Calculated properties

The titanium interstitial in triclinic hafnium zirconate (#2) (an ordered alloy) was studied in r2SCAN meta-GGA (remark: this charge state isn't settled), where its closest titanium–oxygen distance, charge state 0 equals 2.03 Å.

Within r2SCAN meta-GGA, Ti on Zr's site in monoclinic ZrO2 (P21/c) is found to have a closest titanium–oxygen distance, charge state -1 of 2.02 Å, a Ti off-site displacement, q = -1 of 0.06 Å, a closest titanium–oxygen distance, charge state -2 of 2.09 Å and a Ti off-site displacement, q = -2 of 0.04 Å.